Simulation summary

ωB97X-D3(BJ) gives the gas-phase ligand exchange WH2Cp2 + SiH2I2 → WHCp2I + SiH3I a reaction entropy at 298 K and 1 bar of -4.4 J/(mol K) and a zero-point contribution to the reaction enthalpy of 1.1 kJ/mol.

ωB97X-D3(BJ) (ωB97X-V for some structures) predicts that the vapor-phase conversion of Ru(C₆H₆) into RuH(C₆H₆)(PH₂) via PH₃ oxidative addition has a reaction entropy at 298 K and 1 bar of -152.2 J/(mol K) and a zero-point contribution to the reaction enthalpy of 11.1 kJ/mol.

ωB97X-D3(BJ) predicts that the reaction of Hf(OH)F₃ with H₂O to form Hf(OH)₂F₂ and HF in the gas phase has a reaction entropy at 298 K and 1 bar of 3.3 J/(mol K) and a zero-point contribution to the reaction enthalpy of -4.5 kJ/mol.

ωB97X-D3(BJ) gives the vapor-phase conversion of RhCl(PF₃) into RhHBrCl(PF₃) via HBr oxidative addition a reaction entropy at 298 K and 1 bar of -149.2 J/(mol K) and a zero-point contribution to the reaction enthalpy of 10.3 kJ/mol.

ωB97X-D3(BJ) gives the ligand-exchange pathway from TiF₄ + BBr₃ to TiBrF₃ + BBr₂F in the gas phase a reaction entropy at 298 K and 1 bar of 20.6 J/(mol K) and a zero-point contribution to the reaction enthalpy of 2.1 kJ/mol.

ωB97X-D3(BJ) gives the gas-phase abstraction Pt(CH3)2(cod) + F → Pt(CH2)(CH3)(cod) + HF (cod: 1,5-cyclooctadiene) a reaction entropy at 298 K and 1 bar of 22.7 J/(mol K) and a zero-point contribution to the reaction enthalpy of -10.0 kJ/mol.

ωB97X-D3(BJ) gives the ligand-exchange pathway from TaH(CH₃)₂Cl₂ + SiH₄ to TaH₂(CH₃)Cl₂ + SiH₃CH₃ in the gas phase a reaction entropy at 298 K and 1 bar of 12.7 J/(mol K) and a zero-point contribution to the reaction enthalpy of 4.8 kJ/mol.

ωB97X-D3(BJ) gives the gas-phase oxidative addition CuCp + H2O → CuHCp(OH) a reaction entropy at 298 K and 1 bar of -128.1 J/(mol K) and a zero-point contribution to the reaction enthalpy of -0.1 kJ/mol.

ωB97X-D3(BJ) predicts that the gas-phase reaction AlH(CH₃)₂ + CH₃CH(CH₃)OH → AlH(CH₃CH(CH₃)O)(CH₃) + CH₄ has a reaction entropy at 298 K and 1 bar of -41.6 J/(mol K) and a zero-point contribution to the reaction enthalpy of 1.0 kJ/mol.

ωB97X-D3(BJ) gives the gas-phase oxidative addition of HI to Rh(Me-amd)(CO) to give RhH(Me-amd)I(CO) (Me-amd: N,N'-dimethylacetamidinate) a reaction entropy at 298 K and 1 bar of -150.9 J/(mol K) and a zero-point contribution to the reaction enthalpy of 10.1 kJ/mol.

ωB97X-D3(BJ) gives the ligand-exchange pathway from HfH₂I₂ + AlH₃ to HfH₃I + AlH₂I in the gas phase a reaction entropy at 298 K and 1 bar of 13.2 J/(mol K) and a zero-point contribution to the reaction enthalpy of 0.7 kJ/mol.

ωB97X-D3(BJ) gives the gas-phase ligand exchange Hf(N(CH3)2)3Cp + AlH3 → HfH(N(CH3)2)3 + AlH2Cp a reaction entropy at 298 K and 1 bar of 39.9 J/(mol K) and a zero-point contribution to the reaction enthalpy of 1.2 kJ/mol.

ωB97X-D3(BJ) gives the reaction of SiBr₂(OCH₃)₂ with CH₃OH to form SiBr(OCH₃)₃ and HBr in the gas phase a reaction entropy at 298 K and 1 bar of -15.9 J/(mol K) and a zero-point contribution to the reaction enthalpy of -9.2 kJ/mol.

ωB97X-D3(BJ) gives the reaction of CuCl with HBr to form CuBr and HCl in the gas phase a reaction entropy at 298 K and 1 bar of -0.7 J/(mol K) and a zero-point contribution to the reaction enthalpy of 1.2 kJ/mol.

ωB97X-D3(BJ) predicts that the gas-phase abstraction SiH3N(CH3)2 + NH2 → SiH3N(CH2)(CH3) + NH3 has a reaction entropy at 298 K and 1 bar of 9.6 J/(mol K) and a zero-point contribution to the reaction enthalpy of 3.4 kJ/mol.

ωB97X-D3(BJ) predicts that the gas-phase abstraction Cu(P(CH3)3)Cp + H → Cu(P(CH2)(CH3)2)Cp + H2 has a reaction entropy at 298 K and 1 bar of 31.2 J/(mol K) and a zero-point contribution to the reaction enthalpy of -10.6 kJ/mol.

ωB97X-D3(BJ) gives the silylation channel of the gas-phase Rh(CH₂CHCH₂)₃ + Si₂Cl₆ reaction leading to Rh(CH₂CHCH₂)₂(SiCl₃) + SiCl₃CH₂CHCH₂ a reaction entropy at 298 K and 1 bar of 23.2 J/(mol K) and a zero-point contribution to the reaction enthalpy of -0.9 kJ/mol.

ωB97X-D3(BJ) gives the ligand-exchange pathway from SiH₂ClCH₃ + BH₃ to SiH₃Cl + BH₂CH₃ in the gas phase a reaction entropy at 298 K and 1 bar of 12.5 J/(mol K) and a zero-point contribution to the reaction enthalpy of 1.2 kJ/mol.

ωB97X-D3(BJ) predicts that the gas-phase ligand exchange Ti(CH3)2Cp2 + AlCl3 → Ti(CH3)2CpCl + AlCpCl2 has a reaction entropy at 298 K and 1 bar of 52.7 J/(mol K) and a zero-point contribution to the reaction enthalpy of -8.6 kJ/mol.

ωB97X-D3(BJ) predicts that the gas-phase protonolysis of Ni(acac)2 with HCOOH, forming Ni(HCOO)(acac) and enol Hacac (Hacac: acetylacetone (enol), acac: acetylacetonate) (remark: a ground state's spin is unsure) has a reaction entropy at 298 K and 1 bar of 18.3 J/(mol K) and a zero-point contribution to the reaction enthalpy of 0.3 kJ/mol.

ωB97X-D3(BJ) gives the reaction of Sc(CH₃O)Cl₂ with CH₃OH to form Sc(CH₃O)₂Cl and HCl in the gas phase a reaction entropy at 298 K and 1 bar of -10.2 J/(mol K) and a zero-point contribution to the reaction enthalpy of -11.5 kJ/mol.

ωB97X-D3(BJ) gives the abstraction reaction SiH₃N(CH₃)₂ + CF₃ → SiH₃N(CH₂)(CH₃) + CHF₃ in the gas phase a reaction entropy at 298 K and 1 bar of 6.9 J/(mol K) and a zero-point contribution to the reaction enthalpy of -1.9 kJ/mol.

ωB97X-D3(BJ) gives the ligand-exchange pathway from HfH₂(CH₃O)₂ + BH₃ to HfH₃(CH₃O) + BH₂OCH₃ in the gas phase a reaction entropy at 298 K and 1 bar of -7.3 J/(mol K) and a zero-point contribution to the reaction enthalpy of 4.5 kJ/mol.

ωB97X-D3(BJ) predicts that the gas-phase insertion reaction of GeH₂ with SiHCl₃ giving GeH₃SiCl₃ has a reaction entropy at 298 K and 1 bar of -151.2 J/(mol K) and a zero-point contribution to the reaction enthalpy of 11.0 kJ/mol.